crystal; space group; theory; result
Li2MnI6; R-3; r2SCAN+rVV10; "max. atomic moment 3.58 μB; saturation magnetisation μ_0M_s 0.12 T; ferromagnetic stabilization energy relative to the lowest competing magnetic order 7 meV per magnetic atom"
Fe5Ni4; #139; r2SCAN meta-GGA; "crystal density 8.43 g/cm³; energy above the lowest-energy combination of other phases 9 meV per atom; cohesion energy 4.75 eV/atom; electronic DOS g(E_F) 0.64 per eV per atom"